[ωB97M-V//ωB97X-D3(BJ)] gas-phase ion-pair formation e⁻ + CoCp(CO)2 → Co(CO)2⁺ + Cp⁻ + e⁻ (remark: not checked against measurements; unsure, as CCSD(T) disagrees): thermochemical threshold at 0 K = 8.20 eV
[r2SCAN-D4//ωB97X-D3(BJ)] the gas-phase ion-pair formation e⁻ + BuPO3H2 → CH3CHCH2CH2P(O)(OH)2⁺ (rearranged) + H⁻ + e⁻, parent molecule: butylphosphonic acid (remark: not checked against measurements): thermochemical threshold at 0 K = 9.03 eV
[r2SCAN-D4//ωB97X-D3(BJ)] gas-phase dissociative ionization e⁻ + ZrCl4(thf) → ZrCl3(thf) + Cl⁺ + 2 e⁻, thf: tetrahydrofuran (remark: not checked against measurements): thermochemical threshold at 0 K = 17.83 eV
[B2GP-PLYP-D3(BJ)//ωB97X-D3(BJ)] gas-phase dissociative ionization e⁻ + GeMe2(iPr) → GeMe(iPr) + CH3⁺ + 2 e⁻ (remark: not checked against measurements): thermochemical threshold at 0 K = 11.87 eV
[PBE0-D3(BJ)//ωB97X-D3(BJ)] polar dissociation of an isolated MgBr(OH) molecule to Mg(OH)⁺ and Br⁻ by electron impact (remark: not checked against measurements): thermochemical threshold at 0 K = 8.36 eV
[B2GP-PLYP-D3(BJ)//ωB97X-D3(BJ)] the gas-phase dissociative electron attachment e⁻ + BCl2(OSiMe3) → BCl2 + OSiMe3⁻ (remark: not checked against measurements): thermochemical threshold at 0 K = 3.57 eV
[B2GP-PLYP-D3(BJ)//ωB97X-D3(BJ)] gas-phase dissociative electron attachment e⁻ + ZnCl(OEt) → ZnCl + OEt⁻ (remark: not checked against measurements): thermochemical threshold at 0 K = 1.92 eV
[B2GP-PLYP-D3(BJ)//ωB97X-D3(BJ)] electron-induced loss of a singly charged hydrogen cation from gas-phase GeH₃(OH) leaving neutral GeH₂(OH) and 2 free electrons (remark: not checked against measurements): thermochemical threshold at 0 K = 17.04 eV
[CCSD(T)//ωB97X-D3(BJ)] gas-phase ion-pair formation e⁻ + LaCl2(OMe) → LaCl(OMe)⁺ + Cl⁻ + e⁻ (remark: not checked against measurements): thermochemical threshold at 0 K = 7.05 eV
[B2GP-PLYP-D3(BJ)//ωB97X-D3(BJ)] gas-phase electron-impact dissociative ionization Mo(C₂H₄)(CO)₂ + e⁻ → C₂H₄⁺ + Mo(CO)₂ + 2e⁻ (remark: not checked against measurements; a ground state's spin is unsure): thermochemical threshold at 0 K = 12.37 eV
[ωB97M-V//ωB97X-D3(BJ)] electron-attachment-induced NCO loss from gas-phase Mg(NCO)₂ giving Mg(NCO)⁻ (remark: not checked against measurements): thermochemical threshold at 0 K = 3.10 eV
[ωB97M-V//ωB97X-D3(BJ)] gas-phase dissociative electron attachment e⁻ + AlMe3(CO) → AlMe2(CO) + CH3⁻ (remark: not checked against measurements): thermochemical threshold at 0 K = 3.05 eV
[ωB97M-V//ωB97X-D3(BJ)] the gas-phase dissociative electron attachment e⁻ + Hf(NEtMe)3 → Hf(NEtMe)2⁻ + NEtMe (remark: not checked against measurements): thermochemical threshold at 0 K = 3.76 eV
[r2SCAN-D4//ωB97X-D3(BJ)] gas-phase dissociative ionization e⁻ + Si(tBu)Cl3 → Si(tBu)Cl2⁺ + Cl + 2 e⁻ (remark: not checked against measurements): thermochemical threshold at 0 K = 11.76 eV
[CCSD(T)//ωB97X-D3(BJ)] the gas-phase ion-pair formation e⁻ + ScBr → Sc⁺ + Br⁻ + e⁻ (remark: not checked against measurements; a ground state's spin is unsure): thermochemical threshold at 0 K = 6.99 eV
[PBE0-D3(BJ)//ωB97X-D3(BJ)] the gas-phase dissociative electron attachment e⁻ + GeH2Et2 → GeH2Et⁻ + C2H5 (remark: not checked against measurements): thermochemical threshold at 0 K = 1.68 eV